DFT results

r²SCAN+rVV10 with HSE06 band edges gives NaCl(110) contacted by Nb4O5(100) (remark: this method failed a lab check: a barrier's change between two metals on one substrate) an electron injection barrier of 1.15 eV and a hole injection barrier of 5.54 eV.
r²SCAN+rVV10 with HSE06 band edges predicts that polar orthorhombic ZrO2(100) grown on GeAsSe(001) has a VBM of ZrO2 relative to GeAsSe of -1.67 eV and a CBM of ZrO2 relative to GeAsSe of 1.55 eV.
r²SCAN+rVV10 predicts that ZnO(10-10) covered by TbHg(100), fit 2 has a minimum interfacial distance of 2.17 Å and an interface dipole of -0.997 eV.
DFT-r2SCAN gives Mg(BF4)2 in P4/nnc a strain ε of the best symmetry-retaining coincidence lattice with Ge(001) of 1.6 %, an area of the smallest cell lattice-matched to germanium (001) to within 2% of 32 Å², a lattice mismatch strain with Ge(001) for the best simple match that retains symmetry of 1.6 % and a strain ε at the optimal simple lattice match with Ge(001) of 1.6 %.